Calculations on SrMgNi2Si2 (space group P-3m1, #164) with GGA-PBEsol yield a volume of 17.2 Å³ per atom.